First-principles data

1. N3NdW in R3c: MS2 heat of formation -0.97 eV/atom
2. LiCa6Co(SeO3)8 in I-4: r2SCAN+U heat of formation -1.89 eV/atom
3. (CH4)3(S6) in R3: r2SCAN+rVV10 heat of formation -0.16 eV/atom
4. CaCdHf2O6 in R-3: hybrid DFT (HSE06) heat of formation -3.02 eV/atom
5. Ga16Ni7PtS32 in Cm: r2SCAN+rVV10 heat of formation -0.70 eV/atom
6. FISr in R-3m: vdW-DF-cx heat of formation -2.80 eV/atom
7. CuPt-ordered InAs0.5P0.5: DFT (r2SCAN) heat of formation -0.38 eV/atom
8. MgMo3S4 in P-1: r2SCAN+rVV10 heat of formation -0.98 eV/atom
9. BMg2Pt6 in Fm-3m: DFT (r2SCAN) heat of formation -0.70 eV/atom
10. O12Si5Zn2 in C2: r2SCAN+rVV10 heat of formation -2.73 eV/atom
11. BrGeH2Si4 in C2/m: r2SCAN+rVV10 heat of formation -0.10 eV/atom
12. Cu24Dy4Na3O32Pt in Cm: r2SCAN+U heat of formation -1.31 eV/atom